{"compound": "Ge22Se60Si18 glass", "method": "r2SCAN+D3", "remark": "a learned potential made the glass", "formation energy [eV atom⁻¹]": -0.282}
{"compound": "Sn0.4In0.28Al0.25Ga0.07O1.7 glass", "method": "r2SCAN with HSE06's shift", "remark": "a learned potential made the glass", "refractive index at a wavelength of 633 nm": 1.988}
{"compound": "Zn0.79Sn0.21O1.21 glass", "method": "r2SCAN+rVV10", "remark": "a learned potential made the glass", "mass density (ρ) [g/cm^3]": 5.859, "Young's modulus (Y) [GPa]": 97.1, "average coordination number of the cations": 4.55, "mean nearest-neighbour bond distance [Å]": 2.005, "formation energy [eV atom⁻¹]": -1.61}
{"compound": "Si0.72Ba0.28O1.72 glass", "method": "r2SCAN with HSE06's shift", "remark": "a learned potential made the glass", "calculated optical band gap (Tauc) [eV]": 6.36, "refractive index at a wavelength of 633 nm": 1.605}
{"compound": "Al0.67Li0.2Ti0.13O1.365 glass", "method": "r2SCAN with HSE06's shift", "remark": "a learned potential made the glass", "calculated optical band gap (Tauc) [eV]": 4.60, "refractive index at a wavelength of 633 nm": 1.755}
{"compound": "Zn0.75Sn0.25O1.25 glass", "method": "r2SCAN with HSE06's shift", "remark": "a learned potential made the glass", "refractive index at a wavelength of 633 nm": 2.077}
{"compound": "Zr0.36Ta0.3Ge0.22Te0.12O2.15 glass", "method": "r2SCAN+rVV10", "remark": "a learned potential made the glass", "mass density (ρ) [g/cm^3]": 5.884, "Young's modulus (Y) [GPa]": 91.8, "average coordination number of the cations": 5.47, "mean nearest-neighbour bond distance [Å]": 2.004, "formation energy [eV atom⁻¹]": -2.75}
{"compound": "In0.55Hf0.29Sn0.16O1.725 glass", "method": "r2SCAN+rVV10", "remark": "a learned potential made the glass", "mass density (ρ) [g/cm^3]": 7.594, "Young's modulus (Y) [GPa]": 124, "average coordination number of the cations": 5.90, "mean nearest-neighbour bond distance [Å]": 2.126, "formation energy [eV atom⁻¹]": -2.38}
{"compound": "amorphous Al62Hf38 oxynitride with 19% N", "method": "r2SCAN with HSE06's shift", "remark": "a learned potential made the glass", "calculated optical band gap (Tauc) [eV]": 4.41, "refractive index at a wavelength of 633 nm": 1.969}
{"compound": "As21Ge21Se30Te28 glass", "method": "r2SCAN with HSE06's shift", "remark": "a learned potential made the glass; this method failed a lab check: Tauc gap, between like materials", "calculated optical band gap (Tauc) [eV]": 1.00}
{"compound": "Sn0.31Ge0.28In0.22Ga0.19O1.795 glass", "method": "r2SCAN meta-GGA", "remark": "a learned potential made the glass", "static relative permittivity εr": 12.3}
{"compound": "amorphous Hf58Al29La13 oxide", "method": "r2SCAN+rVV10", "remark": "a learned potential made the glass", "mass density (ρ) [g/cm^3]": 7.609, "Young's modulus (Y) [GPa]": 142, "average coordination number of the cations": 5.99, "mean nearest-neighbour bond distance [Å]": 2.100, "formation energy [eV atom⁻¹]": -3.62}